compound & space group & case & theory & remark & result \\
\hline
gaseous SnMe3(SiMe3) & - & name: trimethyl(trimethylsilyl)tin & binary-encounter-Bethe (BEB) theory on Hartree-Fock orbitals with an ωB97M-V threshold & not checked against measurements & ⟨σ$_{ion}$ v⟩ for Maxwellian electrons at kT_e = 2 eV 7.8e-16 m³/s; ⟨σ$_{ion}$ v⟩ for Maxwellian electrons at kT_e = 3 eV 5.7e-15 m³/s; ⟨σ$_{ion}$ v⟩ for Maxwellian electrons at kT_e = 5 eV 3.5e-14 m³/s; ⟨σ$_{ion}$ v⟩ for Maxwellian electrons at kT_e = 10 eV 1.8e-13 m³/s \\
non-crystalline In-Zn oxide of metal composition In:Zn = 1:1 & - & O atom (neighbours Zn at 1.91 Å (which has 4 O), Zn at 1.93 Å (3 O), In at 2.19 Å (5 O), In at 2.41 Å (6 O); 3.43 Å from the defect) at an O vacancy (charge +2; the missing O was bonded to 2 In and 1 Zn; nearest metals In at 2.0 Å, In at 2.1 Å, Zn at 2.8 Å, Zn at 3.3 Å and Zn at 3.5 Å), 1 eV broadening, energies calibrated against the measured ZnO peak & LAK with a full core hole on r²SCAN geometries & not checked against measurements; a learned potential made the glass & oxygen K-edge photoabsorption cross section at peak 1 of 4 1.13 Mb; O K-edge absorption cross section at the 2nd of 4 peaks 0.60 Mb; σ$_{peak}$ (O K-edge XAS, peak 3 of 4) 0.40 Mb; oxygen K-edge X-ray absorption cross section at peak 4 of 4 0.38 Mb \\
isolated Se⁰–Re⁰ atom pair & - & lowest-energy state found, zero impact parameter, as a function of c.m. collision energy & scalar-relativistic r²SCAN & not checked against measurements & r$_{min}$(E = 1000 eV) 0.676 Å; r$_{min}$(E = 3000 eV) 0.501 Å \\
surface reaction MoOCl$_4$_ads → MoOCl$_3$_ads + Cl_ads on Mo(110) with 10.7 × 10¹⁴ cm⁻² of preadsorbed Si & - & 1.12 nm² surface supercell & optB88-vdW//rev-vdW-DF2 & the same calculation in rev-vdW-DF2 missed its lab check on clean surfaces' barriers; the surface itself rearranges; an adsorbed state may be short-lived; it may split as it lands; a ligand has nearly left the adsorbed molecule & activation barrier relative to the adsorbed reactant 0.30 eV \\
SiO$_2$ on polar-face GaN & - & N atom (bonded to 4 Ga at 1.89 to 2.05 Å; 4.7 Å from the defect's centre; 1.2 Å into the GaN from the interface at the N face (000-1) of GaN) at an N vacancy (charge +3; 5.9 Å into the GaN from the interface at the N face (000-1) of GaN) in a stack & HSE & one small model of the interface & ground-state IAO charge of N -0.91 e \\
Ni6Si2B & P-62m & r2SCAN structure & LAK + Boltzmann transport with a constant mean free path & the same calculation in r2SCAN missed its lab check; so anisotropic that a polycrystal's value can lie far from the mean & ordinary Hall coefficient R$_0$ at 295 K in a weak field parallel to a (negative for electron-like carriers) 2.20 ×10⁻¹⁰ m³/C; low-field ordinary Hall coeff. (295 K, B ∥ c, n-type negative) -2.25 ×10⁻¹⁰ m³/C; direction-averaged ordinary low-field Hall coefficient R$_H$ at 295 K (negative for electrons) 0.720 ×10⁻¹⁰ m³/C \\
NH$_2$/NH-terminated amorphous Si$_3$N$_4$ (4.3 NH$_2$/nm², 4.3 NH/nm²) & - & tetrakis(dimethylamido)hafnium adsorbed, 1.16 nm² surface unit cell & r²SCAN+rVV10 & one patch of a glass that a learned potential made; the adsorbed molecule has a nearly broken bond; the slab has a lower form & minimum interatomic distance between N of the adsorbed molecule and Si of the substrate surface 1.94 Å; minimum interatomic distance between Hf of the adsorbed molecule and N of the substrate surface 2.43 Å; largest relative Hf–N bond length change (elongation) in the adsorbed molecule 20 %; net Bader charge of the adsorbed molecule -0.08 e \\
m-ZrO$_2$($\bar{1}$11) hydroxylated with 4.5 bridging OH nm⁻² & - & H2 adsorbed on a full inhibitor layer of butylphosphonic acid (bound by BuPO3H2 + OH* → PC4H10O3* + H2O; 4.5 per nm²), 1.33 nm² surface unit cell & transition-state theory on r²SCAN+rVV10 & this method missed its lab check on layers' densities and losses; the reference surface relaxed to a lower form & log10 of the frequency factor for molecular desorption in s⁻¹ at 250 °C 11.6; common logarithm of k$_{des}$ in s⁻¹ for the molecularly adsorbed species leaving intact at 150 °C 12.0; common logarithm of k$_{des}$ in s⁻¹ for the molecularly adsorbed species leaving intact at 250 °C 12.0; common logarithm of k$_{des}$ in s⁻¹ for the molecularly adsorbed species leaving intact at 350 °C 11.9; common logarithm of k$_{des}$ in s⁻¹ for the molecularly adsorbed species leaving intact at 450 °C 11.8 \\
zinc blende AlN co-doped with 16.7% Be and 16.7% Hf on the cation sites & - & stress-free, Al$_{32}$Be$_8$Hf$_8$N$_{48}$ SQS supercell, one configuration & HSE06 on r²SCAN+rVV10 geometries & not checked against measurements; sensitive to the k-mesh or electronic state & energy relative to the wurtzite-type (B4) structure 65.9 meV per formula unit \\
aqueous cleavage of the Si-C bond of Si(OH)3-CH2Cl (a cluster model of a low-k film, as made or after a plasma) by HF & - & associative pathway, 3 additional explicit waters, etchant concentration 1 mol/L & LC-ωPBE-D3(BJ)/SMD//B3LYP-D4 & this method missed its lab check & Gibbs energy of activation at 25 °C taken as the largest increase from the reactants or any preceding minimum 161.9 kJ/mol; log10(k$_{Eyring}$/s⁻¹) per bond at 25 °C with 1 mol/L etchant -15.6 \\
an isolated pair of neutral Al and Au atoms & - & lowest electronic state found, classical scattering by the repulsive part of the potential, by centre-of-mass energy & scalar-relativistic PBE0 & not checked against measurements & σ$_m$ at 100 eV 3.98 Å²; σ$_m$ at 300 eV 2.47 Å²; σ$_m$ at 1000 eV 1.28 Å²; σ$_m$ at 3000 eV 0.644 Å² \\
rutile SnO$_2$ & - & substitutional vanadium on the Sn site, in the q = +1 charge state & HSE & rough, as an atom is too loosely held to be harmonic & on-site force constant of V along the softest direction 15.0 eV/Å²; on-site force constant of V along the intermediate principal axis 15.3 eV/Å²; on-site spring constant k$_{max}$ of vanadium in the direction of greatest stiffness 25.7 eV/Å² \\
5-layer stack of WS2 in AbA BcB CbC BcB CaC stacking & - & site order: bottom to top, uppercase = anion & HSE06 on r²SCAN+rVV10 geometries & not checked against measurements & theoretical band gap 1.68 eV \\
CHCHCHCHC* + O* → CCHCHCHC* + OH* on Ru(0001) & - & - & r²SCAN+rVV10//rev-vdW-DF2 & not checked against measurements & ΔE of reaction with adsorbates at infinite separation 0.36 eV \\
Si2N2O & Cmc21 & C on N's site next to C on N's site, charge 0, C1 symmetry & HSE06 at r²SCAN's lattice & - & mean C–Si distance (one C of the defect pair to 3 Si neighbours) 1.807 Å; average distance between the other carbon atom of the defect pair and 3 neighboring silicon atoms 1.812 Å \\
L12 LaSn$_3$ & - & DFT-r2SCAN optimised crystal structure & r²SCAN & - & average Fermi velocity 9.99 ×10⁵ m/s \\